Within r2SCAN, the (101) surface plane of CoPt4 (I4/mmm) (terminated by a half-occupied layer of Co over Pt) is found to have a surface energy per unit area of 1.94 J/m^2.

The (110) surface plane of Ba2EuReO6 (Fm-3m) (terminated by 2 O over Ba2EuReO2) was studied in r2SCAN, where its surface energy per unit area equals 0.97 J/m^2.

Within r2SCAN, the (001) surface of EuAuIn4 (Cmcm) (ending in half a plane of In over In and EuAuIn) is found to have a surface energy per unit area of 0.76 J/m^2.

The (001) surface plane of NbCoSi (Pnma) (terminated by Nb over Si) was studied in r2SCAN, where its surface energy per unit area equals 3.31 J/m^2.

The (121) surface plane of Ho3Ag4Sn4 (Immm) (terminated by Ag over Sn) was studied in r2SCAN, where its surface energy per unit area equals 0.95 J/m^2.

Within r2SCAN, the (10-11) surface of TiP (P63/mmc) (ending in half a plane of P over P and Ti) is found to have a surface energy per unit area of 1.65 J/m^2.

The (100) surface plane of double perovskite SFRO (I4/m) (terminated by a half-occupied layer of O over a half-occupied layer of O and Sr2FeReO2) was studied in r2SCAN, where its surface energy per unit area equals 1.06 J/m^2.

The (111) surface of PtHg2 (P4/mmm) (ending in PtHg2 over PtHg2) was studied in r2SCAN, where its surface energy per unit area equals 0.71 J/m^2.